reaction Zr(N(CH3)2)4* + H* → Zr(N(CH3)2)3* + HN(CH3)2* on Al-terminated D023-ZrAl3(110) by harmonic transition-state theory on rev-vdW-DF2 (remark: this method missed its lab check on barriers) -> common logarithm of the rate constant of the forward reaction in s⁻¹ per site, at 200 °C and unit coverages 0.7, common logarithm of the rate constant of the forward reaction in s⁻¹ per site, at 300 °C and unit coverages 2.9, common logarithm of the rate constant of the forward reaction in s⁻¹ per site, at 400 °C and unit coverages 4.5, base-10 logarithm of the per-site reverse rate constant in s⁻¹ at 300 °C and unit coverages -1.5
short-circuited Mo(110)/Pca2_1-HfO2(001)/Mo(110) heterostructure, 8 cation planes thick, bcc Mo strained to fit the film, abrupt single-domain model, polarization counted from cubic fluorite, with 1 O added for each outermost cation at its top interface, polarized away from the top interface by r2SCAN+rVV10 (remark: not checked against measurements; an energy is sensitive to the k-mesh; includes any change in the interface's reconstruction) -> O insertion energy at the stoichiometric interface (μ_O from O2 at 0 K, no correction applied) -4.06 eV per O added